Calculated properties

Compound, Symmetry, Case, Theory, Remark, Result
W₂Mo₂S₇Se, P3m1, "vanadium atom occupying a Mo lattice site (next to 3 S and 3 Se), 25% V", PBE+D3(BJ), -, a-axis lattice constant 3.165 Å; lattice parameter c 24.25 Å; average nearest-neighbor distance at the 6-coordinate dopant site 2.399 Å; atomic volume change ΔΩ/Ω0 -0.487 %
HfWO5, Pmma, "neutral O vacancy (site 4 of 4), 28-atom cell", PBE, doubtful, M_tot per cell 0.166 μB; maximum atom-resolved spin moment 0.033 μB
LuSc₃Os₈, P3m1, -, PET-OMat-S (machine-learned potential), -, polycrystalline transverse sound velocity 2.034 km/s; elastic Debye temperature θD 265.6 K
In₆Se₅S, Cm, "sheet, 2 layers", r2SCAN+D3(BJ), doubtful, electron affinity 4.46 eV